DFT results

Task: estimate the EAM (force field) result for TiMo (space group Pm-3m).
Answer: energy per atom referenced to the Cmmm structure 61.55 meV/atom

Q: What does r2SCAN give for the bismuth tantalum selenide BiTaSe4 (space group C2/c) (remark: doubtful: it includes the strain energy of another functional's geometry)?
A: The energy per atom referenced to the Cmmm structure is -123.8 meV/atom.

Q: What does PBE give for B2 WMo (space group Pm-3m) (remark: doubtful)?
A: The energy per atom referenced to the Cmmm structure is -12.74 meV/atom.

Task: estimate the MACE-MPA-0 (machine-learned potential) result for Ta2O5 (space group I4/mmm).
Answer: energy per atom referenced to the Cmmm structure 124.2 meV/atom

Q: What does EAM (force field) give for the Fe-Ni compound FeNi2 (space group Fd-3m)?
A: The energy per atom referenced to the Cmmm structure is 278.9 meV/atom.

Task: estimate the PBEsol result for the niobium oxide Nb2O5 (space group P2/m).
Answer: energy per atom referenced to the Cmmm structure -0.32 meV/atom

Task: estimate the PBE result for the potassium silver fluoride K2AgF4 (space group C2/m).
Answer: energy per atom referenced to the Cmmm structure -56.09 meV/atom

Q: What does PBEsol give for the magnesium zinc oxide Mg3ZnO4 (space group P4/mmm)?
A: The energy per atom referenced to the Cmmm structure is 0.48 meV/atom.

Task: estimate the WC result for the Co-Ag compound CoAg (space group Pm-3m) (remark: doubtful: it includes the strain energy of another functional's geometry).
Answer: energy per atom referenced to the Cmmm structure 52.22 meV/atom

Task: estimate the PET-OMat-S (machine-learned potential) result for the W-Ag compound WAg (space group R-3m).
Answer: energy per atom referenced to the Cmmm structure -43.27 meV/atom

Task: estimate the PBEsol+D3 result for the Cd-In compound CdIn (space group P-6m2) (remark: doubtful: it includes the strain energy of another functional's geometry).
Answer: energy per atom referenced to the Cmmm structure 4.85 meV/atom

Task: estimate the PET-MAD-S 1.6 (machine-learned potential) result for the titanium silicide TiSi (space group F-43m).
Answer: energy per atom referenced to the Cmmm structure 1223 meV/atom

Q: What does PBEsol give for the hafnium silicide HfSi (space group P63/mmc) (initially NiAs-type) (remark: doubtful: it includes the strain energy of another functional's geometry)?
A: The energy per atom referenced to the Cmmm structure is 32.57 meV/atom.

Q: What does LDA give for the Ta-W compound TaW (space group R-3m) (remark: doubtful: it includes the strain energy of another functional's geometry)?
A: The energy per atom referenced to the Cmmm structure is 489.8 meV/atom.

Q: What does PBE give for the bismuth tantalum oxide BiTaO4 (space group Cmmm) (initial space group P2/m) (remark: doubtful: it includes the strain energy of another functional's geometry)?
A: The energy per atom referenced to the Cmmm structure is -0.04 meV/atom.

Task: estimate the LAK result for the Ru-Fe compound RuFe (space group R-3m) (remark: not the ground state; doubtful: it includes the strain energy of another functional's geometry).
Answer: energy per atom referenced to the Cmmm structure 176.5 meV/atom

Task: estimate the PBE result for the Au-In compound AuIn (space group Pm-3m) (remark: doubtful: it includes the strain energy of another functional's geometry).
Answer: energy per atom referenced to the Cmmm structure 19.55 meV/atom

Q: What does r2SCAN give for the vanadium silicide VSi (space group F-43m) (remark: doubtful: it includes the strain energy of another functional's geometry)?
A: The energy per atom referenced to the Cmmm structure is 1286 meV/atom.

Task: estimate the r2SCAN result for the Pt-Cu compound PtCu (space group Pm-3m) (remark: doubtful: it includes the strain energy of another functional's geometry).
Answer: energy per atom referenced to the Cmmm structure -15.13 meV/atom

Task: estimate the EAM (force field) result for the Fe-Co compound FeCo3 (space group P4/mmm).
Answer: energy per atom referenced to the Cmmm structure 5.00 meV/atom

Task: estimate the LDA result for AgAl (space group R-3m) (started as R-3m) (remark: doubtful: it includes the strain energy of another functional's geometry).
Answer: energy per atom referenced to the Cmmm structure -47.35 meV/atom

Task: estimate the WC result for the lead strontium zirconium oxide PbSrZr2O6 (space group P4/mmm) (remark: doubtful: it includes the strain energy of another functional's geometry).
Answer: energy per atom referenced to the Cmmm structure 34.86 meV/atom

Task: estimate the PBE result for MnFe3 (space group P4/mmm) (remark: doubtful).
Answer: energy per atom referenced to the Cmmm structure -72.67 meV/atom

Q: What does PBEsol give for RhCo3 (space group P-6m2) (remark: doubtful: it includes the strain energy of another functional's geometry)?
A: The energy per atom referenced to the Cmmm structure is -9.40 meV/atom.

Task: estimate the EAM (force field) result for L12-ordered CoNi3.
Answer: energy per atom referenced to the Cmmm structure 0.02 meV/atom

Q: What does r2SCAN give for the Ru-Co compound RuCo (space group R-3m) (remark: not the ground state; doubtful: it includes the strain energy of another functional's geometry)?
A: The energy per atom referenced to the Cmmm structure is -39.44 meV/atom.

Q: What does SevenNet-0 (machine-learned potential) give for SbNbO4 (space group Pnna)?
A: The energy per atom referenced to the Cmmm structure is -175.6 meV/atom.

Task: estimate the r2SCAN result for MoAg (space group R-3m) (remark: doubtful: it includes the strain energy of another functional's geometry).
Answer: energy per atom referenced to the Cmmm structure 19.02 meV/atom

Task: estimate the rSCAN result for NbW (space group R-3m) (remark: doubtful: it includes the strain energy of another functional's geometry).
Answer: energy per atom referenced to the Cmmm structure 482.9 meV/atom